HSE06 predicts that an O–O defect pair (O_i–O_i) in monoclinic Ga2O3 (charge +1, spin 1/2, about C1 symmetry, nucleus: O with 1 O at 1.43 Å and 2 Ga at 1.89 to 1.94 Å, 2.46 Å from the atom with the most spin) (remark: this charge is never the stable one) has a smallest-magnitude principal value of the ¹⁷O hyperfine tensor of 0.41 MHz, a ¹⁷O A-tensor eigenvalue of intermediate magnitude of 0.57 MHz, a largest-magnitude principal value of the ¹⁷O hyperfine tensor of -8.35 MHz and a core-polarization contribution to the ¹⁷O isotropic hyperfine coupling constant of 2.16 MHz.

r²SCAN + T-matrix predicts that a Ti-on-Si substitution (Ti_Si) in zincblende SiC (charge-neutral) (remark: not checked against measurements) has a resonance frequency for phonon scattering of 6.6 THz.

LAK predicts that a vacant O site in a metal–insulator–metal structure of orthorhombic Hf0.5Zr0.5O2 and (111)-oriented TiN electrodes with 5.6 extra O atoms per square nanometer (interface #2, 1.3 Å from the electrode's outermost atomic layer, first shell of 3 Ti and 1 Zr, 6.3×10¹³/cm²) (remark: one site in one model; not checked against measurements) has a defect formation energy at the electrode Fermi level, referenced to O2 molecules of 5.72 eV, a reaction energy for O scavenging from this site by the electrode, interstitial incorporation in its interior (negative = exothermic) of 7.19 eV, an O scavenging energy with this site's O substituting at an already empty N site in the electrode (negative = energy gain) of 0.88 eV and an interface segregation energy of O from this site, nearer interface (negative if favourable) of 1.99 eV.

ωB97X-D3(BJ) predicts that gaseous Ir(CNMe) (name: (methyl isocyanide)iridium) has a Hirshfeld atomic charge of Ir of -0.08 e, a Hirshfeld charge on the methyl isocyanide ligand of 0.08 e, a Hirshfeld spin population on the Ir atom of 1.02 and a Hirshfeld spin population on the methyl isocyanide ligand of -0.03.

HSE06 (partly with r²SCAN force constants) + T-matrix and Boltzmann transport gives a Se-on-O substitution (Se_O) in alpha-Al2O3 (neutral point defects, number density 1·10²⁰ cm⁻³) (remark: the same calculation in r2SCAN missed its lab check) a mean phonon-defect scattering rate τ⁻¹ at 2 THz from the mass perturbation VM alone of 0.47 ns⁻¹, a mean phonon-defect scattering rate τ⁻¹ at 3 THz from the mass perturbation VM alone of 3.3 ns⁻¹, a mean phonon-defect scattering rate τ⁻¹ at 4 THz from the mass perturbation VM alone of 19 ns⁻¹, a mean phonon-defect scattering rate τ⁻¹ at 6 THz from the mass perturbation VM alone of 140 ns⁻¹, a mean phonon-defect scattering rate τ⁻¹ at 8 THz from the mass perturbation VM alone of 68 ns⁻¹ and a mean phonon-defect scattering rate τ⁻¹ at 12 THz from the mass perturbation VM alone of 30 ns⁻¹.

HSE06 at r²SCAN's lattice gives a Cu–C defect pair (Cu_i–C_Si) in α-quartz SiO2 in P3221 (charge +1, C2 symmetry, local vibrational mode: the highest of 4) (remark: its lab check passed, but had no case like this; the structure may be metastable in r2SCAN; may lie within the host's longitudinal optical band) a vibrational frequency in the harmonic approximation of 1271 1/cm.

harmonic transition-state theory on RPBE//rev-vdW-DF2 predicts that the reaction CH2NH* → CH2N* + H* on Al-terminated θ-CuAl2(001) has a log10 kf(200 °C) in s⁻¹ of 0.3, a log10 kf(300 °C) in s⁻¹ of 2.6, a log10 kf(400 °C) in s⁻¹ of 4.2, a base-10 logarithm of the per-site reverse rate constant in s⁻¹ at 300 °C and unit coverages of 5.7 and a common logarithm of the reaction probability per molecule striking the surface from the gas at 300 °C of -0.1.

transition-state theory on optB88-vdW//r²SCAN+rVV10 predicts that the reaction Ru(C6H6)(chd) → C12H13Ru* + H* (by C-H scission; Ru(C6H6)(chd) = (benzene)(1,3-cyclohexadiene)ruthenium) on pristine Pt(111) (supercell area 1.07 nm², p_gas = 10 Pa) (remark: r2SCAN+rVV10 missed its lab check on sticking probabilities; a lower, reacted state exists; its electronic state is in doubt; the saddle may be that of another motion) has an activation energy for reaction out of the adsorbed state from the Arrhenius equation at 250 °C of 0.50 eV, a common logarithm of the forward reaction rate coefficient (per second, from the adsorbed state) at 250 °C of 7.8, a decadic logarithm of the reverse reaction rate constant, k in s⁻¹, at 250 °C of -1.4 and a log10 of the reactive uptake coefficient at 250 °C of 0.0.

HSE06 ΔSCF on r²SCAN geometries gives Zn on Ga's site next to interstitial H in InGaZnO4 in P2/m (Ga and Zn ordered in rows, charge 0, atom: O with 1 Ga at 1.86 Å and 3 Zn at 1.94 to 2.23 Å, 1.9 Å from the defect) (remark: such values missed their lab check) an O 1s core-level shift relative to the same site in the perfect crystal of -0.39 eV and an O 1s core-level shift with respect to the site-averaged pristine bulk value of -0.12 eV.

scalar-relativistic r²SCAN gives a free pair of neutral neon and cesium atoms (lowest electronic state found, interaction energy divided by the bare nuclear Coulomb repulsion) (remark: not checked against measurements) a screening function φ(0.2 Å) of 0.246, a screening function φ(0.25 Å) of 0.189, a screening function φ(0.3 Å) of 0.151, a screening function φ(0.4 Å) of 0.0998, a screening function φ(0.45 Å) of 0.0812 and a screening function φ(0.5 Å) of 0.0668.

r²SCAN predicts that Mo in Im-3m (in tension along [111], other stresses relaxed) (remark: not checked against measurements; approximate; only a few wavevectors were tested) has a true stress at the onset of the first instability (soft phonon mode) of 31.6 GPa and a tensile ε_eng at instability onset of 22.2 %.

r²SCAN molecular dynamics gives a primary Al recoil in hexagonal Al1 N1 in P63mc (WZ, 4 bonds to N, 192-atom cell, 0 K, knock-on ≈3° off an antibonding direction (away from the bond partner), 67° from head-on with a bonded atom, 72° from c, impact parameter b = 1.3 Å to Al 4.2 Å ahead) a maximum displacement of the primary knock-on atom after a recoil of 11.9 eV of 2.08 angstrom, a maximum displacement of the primary knock-on atom after a recoil of 14.3 eV of 2.27 angstrom, a maximum displacement of the primary knock-on atom after a recoil of 17.2 eV of 2.47 angstrom, a maximum displacement of the primary knock-on atom after a recoil of 20.6 eV of 2.67 angstrom, a maximum displacement of the primary knock-on atom after a recoil of 24.8 eV of 2.91 angstrom and a maximum displacement of the primary knock-on atom after a recoil of 27.1 eV of 3.06 angstrom.

optB88-vdW//rev-vdW-DF2 gives IrF6 adsorbed on Ir(111) with an Al precoverage of 11.6 nm⁻² (1.03 nm² surface supercell) (remark: the same calculation in rev-vdW-DF2 missed its lab check on clean surfaces; the surface itself rearranges; an adsorbed state may be short-lived; it may split as it lands; the search may have missed a lower arrangement of the layer; it binds differently on the clean surface) a change in adsorption energy relative to the clean surface (positive = weaker binding) of -4.71 eV.

optB88-vdW//rev-vdW-DF2 predicts that the reaction NH* + O* → OH* + N* on Ni/Si-terminated NiSi(010) (axes b < a < c) (remark: the same calculation in rev-vdW-DF2 missed its lab check) has a barrier height from the separately adsorbed reactants of 1.63 eV.

RPBE//r²SCAN+rVV10 gives the reaction 1/2 Cl2(g) → Cl(surface) on Cl-adsorbed TiN(100) (θ = 16.8 Cl/nm², initially adsorbate-free surface) (surface unit cell of 0.71 nm²) (remark: not checked against measurements; a rebuilt layer, which a real surface needn't reach; the slab may be too thin) an integral reaction energy at this coverage, averaged from zero coverage of -1.26 eV and a mean energy of reaction for raising the coverage from 11.2 per nm² to this value of -1.03 eV.

ωB97X-D3(BJ) predicts that gaseous Co(C2H4)⁻ (triplet, anion of: (ethylene)cobalt) (remark: a ground state's spin is unsure) has a zero-point energy of 1.385 eV, an ω_min (harmonic) of 270 1/cm and a highest harmonic frequency of 3201 1/cm.

TASK on r²SCAN geometries predicts that GaN (P63mc) with Zn on 2.08% of the Ga sites (9.2×10²⁰ cm⁻³) (periodic array of neutral dopants, at the undoped r2SCAN lattice, no spin-orbit coupling) (remark: not checked against measurements) has a valence-band shift ΔEv relative to the undoped crystal, aligned at the host cores of 0.118 eV, a valence-band-edge spectral weight after doping of 87 %, a proportion of the VBM wavefunction residing on Zn of 4.6 %, a CBM shift upon doping, with host-core alignment of 0.057 eV, a conduction-band-edge spectral weight after doping of 100 % and a Zn character of the CBM of 0.5 %.

HSE06 predicts that amorphous In-Ga-O (In:Ga = 2:1) containing one interstitial O2 molecule (void-adjacent site where it sits as triplet O2 in charge state 0, neither O bonded to a metal) (remark: a learned potential made the glass; not checked against measurements, and a related check on crystals missed; one site in one model) has an effective correlation energy U of 0.74 eV.

r²SCAN+rVV10//rev-vdW-DF2 predicts that C2H6* → C2H5* + H* on Co/Si-terminated CoSi(100) (remark: the same calculation in rev-vdW-DF2 missed its lab check; the slab's lower magnetic state isn't used) has an activation energy (Ea) relative to the adsorbed reactant state of 0.70 eV and a transition-state energy relative to the gas-phase reactant of 0.25 eV.

PBE0-D3(BJ)//ωB97X-D3(BJ) predicts that the gas-phase dissociation GeH2(iBu) → GeH2 + iBu (remark: not checked against measurements) has a bond cleavage energy at 0 K of 2.11 eV.

r²SCAN+rVV10 gives an unsupported 8-cation-layer ZrO2 (112) slab cleaved from the tetragonal P42/nmc phase (orientation given for a 3.6 × 3.6 × 5.2 Å bulk cell, each surface carrying 1 adsorbed HCl per 37 Å²) (remark: the same calculation in HSE06 missed its lab check; it may have no barrier to the lower form; sensitive to the arrangement of H; only metastable; the k-mesh can miss a band edge) an ionization energy from the bulk VBM at the surface with the higher vacuum level of 8.86 eV and an ionization energy from the bulk VBM at the surface with the lower vacuum level of 8.62 eV.

LDA predicts that Si-doped m-HfO2 (P21/c, 6.25% of cation sites) with layer-by-layer dopant filling of adjacent cation planes normal to the polar phase's c axis (relaxed lattice, Hf30Si2O64 simulation cell) has a mean static dielectric constant at fixed strain of 17.7, a minimum principal value of the static relative permittivity tensor at fixed strain of 14.8, an intermediate principal static dielectric constant at constant strain of 17.8 and a greatest principal value of the static relative permittivity tensor at zero strain change of 20.6.

HISS gives nitrogen vacancy (V_N) in the vicinity of the Si3N4/Si(001) interface (2.1 Å into the amorphous Si3N4 from interface 1, total charge +1, reaction: among the atoms of the N vacancy + H2, a step that breaks Si-Si and H-H and forms Si-H and Si-H) (remark: one path at one site in one model; not checked against measurements) a reaction energy of -1.48 eV.

r²SCAN+rVV10 gives the ligand transfer F* + GaCl3 → Cl* + GaFCl2, which hands Cl to a top Hf atom (originally bonded to 5 F and 3 O) on fluorinated m-HfO2(-111) with 18.3 F/nm² (surface unit cell of 1.31 nm²) (remark: other bonds change too; the starting site has a lower form; the surface is metastable, as it has a lower form) a Bader charge of the reacting Hf atom at the transition state of 2.76 e, a Bader charge of the reacting F atom at the transition state of -0.75 e, a Bader charge of the reacting Ga atom at the transition state of 1.82 e and a Bader charge of the reacting Cl atom at the transition state of -0.61 e.